Simulation summary

DFT-PBE gives the (110) surface of L10 NiFe (space group P4/mmm) (10.7 Å film) (remark: doubtful: the k-mesh, or the interpolation on it, may be too coarse) a density of states N(E) averaged over approximately EF ± 0.2 eV of 0.973 states/eV per atom and a spin polarisation of the electronic states near the Fermi level of -50.85 %.
DFT (LDA) gives the (11-20) surface of YTaC2 (space group R-3m) (6.5 Å film) a density of states N(E) averaged over approximately EF ± 0.2 eV of 0.224 states/eV per atom.
DFT-r2SCAN gives the (10-10) surface of hcp Al (space group P63/mmc) (14.8 Å film) (remark: doubtful) a density of states N(E) averaged over approximately EF ± 0.2 eV of 0.430 states/eV per atom.
DFT-PBE gives the (1 1 0) Al2NiRu surface (space group P4/mmm, tetragonal) (8.4 Å thin film) a density of states N(E) averaged over approximately EF ± 0.2 eV of 0.543 states/eV per atom.
DFT-PBEsol predicts that a sheet of NbScS4 (space group P2/m, monoclinic) (2-layer) has a density of states N(E) averaged over approximately EF ± 0.2 eV of 0.116 states/eV per atom.
DFT-r2SCAN predicts that the (0 0 1) surface plane of manganese diselenide (MnSe2) (space group Pa-3, cubic) (5.8 Å thin film) (remark: not the ground state; doubtful) has a density of states N(E) averaged over approximately EF ± 0.2 eV of 0.278 states/eV per atom and a spin polarisation of the electronic states near the Fermi level of 28.43 %.
DFT-PBEsol predicts that the (0 1 0) NiCoGe2 surface (space group Pmc21, orthorhombic) (17.6 Å thin film) has a density of states N(E) averaged over approximately EF ± 0.2 eV of 0.369 states/eV per atom.
DFT-PBE predicts that CoAl3 (space group Pm-3m) has a density of states N(E) averaged over approximately EF ± 0.2 eV of 0.373 states/eV per atom.
DFT-PBEsol predicts that the (11-20) surface of Nb2SC MAX phase (space group P63/mmc) (4.9 Å film) has a density of states N(E) averaged over approximately EF ± 0.2 eV of 0.486 states/eV per atom.
DFT-PBEsol gives the (0 1 0) FeMnB2 surface (space group Pmc21, orthorhombic) (8.1 Å thin film) a density of states N(E) averaged over approximately EF ± 0.2 eV of 0.638 states/eV per atom, a spin polarisation of the electronic states near the Fermi level of -11.08 % and a largest local magnetic moment (spin contribution) of 1.986 μB.
DFT-PBEsol predicts that the (1 0 0) CdAl2 surface (space group I4/mmm, tetragonal) (9.1 Å thin film) has a density of states N(E) averaged over approximately EF ± 0.2 eV of 0.372 states/eV per atom.
DFT-PBEsol predicts that the (11-20) Mn2SrAs2 surface (space group P-3m1, trigonal) (4.0 Å thin film) (remark: not the ground state) has a density of states N(E) averaged over approximately EF ± 0.2 eV of 0.625 states/eV per atom, a spin polarisation of the electronic states near the Fermi level of -52.62 % and a largest local magnetic moment (spin contribution) of 2.982 μB.
vdW-DF-cx predicts that a sheet of CuSnO2 (space group P4mm, tetragonal) (2-layer) (remark: doubtful) has a density of states N(E) averaged over approximately EF ± 0.2 eV of 0.401 states/eV per atom.
DFT-PBEsol gives the (100) surface of D023 ZrAl3 (space group I4/mmm) (8.0 Å film) a density of states N(E) averaged over approximately EF ± 0.2 eV of 0.540 states/eV per atom.
optB88-vdW predicts that a (110) film of scandium monosulfide (ScS) (approximately 11 Å thick, with La on the outermost Sc sites) has a density of states N(E) averaged over approximately EF ± 0.2 eV of 0.723 states/eV per atom.
vdW-DF-C09 predicts that TiHfC (space group R3m, rhombohedral) has a density of states N(E) averaged over approximately EF ± 0.2 eV of 0.571 states/eV per atom and an average Fermi velocity of 3.293 10⁵ m/s.
DFT-PBE gives GaAl3N3P (space group P3m1) a density of states N(E) averaged over approximately EF ± 0.2 eV of 0.056 states/eV per atom, a G_VRH of 71.81 GPa, an E_VRH of 184.1 GPa, an elastic stiffness coefficient c11 of 235.3 GPa, an elastic stiffness coefficient c12 of 95.46 GPa and an elastic stiffness coefficient c13 of 80.77 GPa.
DFT-PBE gives the (0 0 1) orthorhombic iron ditelluride surface (3.9 Å thin film) (remark: doubtful) a density of states N(E) averaged over approximately EF ± 0.2 eV of 0.971 states/eV per atom.
DFT (LDA) predicts that NbTi2N3 (space group I4/mmm, tetragonal) has a density of states N(E) averaged over approximately EF ± 0.2 eV of 0.419 states/eV per atom.
DFT-r2SCAN gives the (11-20) surface plane of barium disilicide (BaSi2) (space group P6/mmm, hexagonal) (8.2 Å thin film) a density of states N(E) averaged over approximately EF ± 0.2 eV of 0.278 states/eV per atom.
DFT-PBEsol gives a (111) film of Fe3Pt (about 11 Å thick, with Ru for the outermost Fe) a density of states N(E) averaged over approximately EF ± 0.2 eV of 1.359 states/eV per atom, a spin polarisation of the electronic states near the Fermi level of 8.67 % and a largest local magnetic moment (spin contribution) of 2.562 μB.
WC predicts that the (11-20) surface plane of tantalum phosphide (TaP) (space group P-6m2, hexagonal) (11.5 Å thin film) has a density of states N(E) averaged over approximately EF ± 0.2 eV of 0.432 states/eV per atom.
DFT-PBEsol predicts that Mo2WTa (space group Fm-3m, cubic) has a density of states N(E) averaged over approximately EF ± 0.2 eV of 0.462 states/eV per atom and an average Fermi velocity of 7.222 10⁵ m/s.
LDA+SOC gives the (0 1 0) MoW2Ta2 surface (space group Cm, monoclinic) (6.7 Å thin film) (remark: doubtful) a density of states N(E) averaged over approximately EF ± 0.2 eV of 0.897 states/eV per atom.